formula, space group, method, result
Ba3Sc2IrO9, P-3m1, DFT-r2SCAN, mass density 6.67 g/cm3; energy above the lowest-energy combination of other phases -51 meV atom⁻¹; cohesive energy (E_coh) 5.99 eV per atom
CaMnSn, P4/nmm, DFT-r2SCAN, mass density 4.71 g/cm3; energy above the lowest-energy combination of other phases -43 meV atom⁻¹; cohesive energy (E_coh) 3.40 eV per atom
NaAg3PbNiO6, P312, r²SCAN+U, mass density 7.20 g/cm3
Cu4ZnSn, F-43m, DFT-r2SCAN, mass density 8.83 g/cm3; cohesive energy (E_coh) 3.36 eV per atom; electronic DOS g(EF) 0.20 per eV per atom